crystal, symmetry, case, method, VBM depth below vacuum [eV], observed
Ag2Se, #214, (100) surface plane, r²SCAN, 5.55, -
Co4Rh2O9, #165, "(01-12) surface plane, nonmagnetic calculation", r²SCAN, 5.34, -
CuI, #12, (100) surface plane, r2SCAN+rVV10, 5.13, CuI (F-43m): ionisation energy = 5.2 eV
B1 MgTe, -, (100) surface plane, r²SCAN, 5.15, -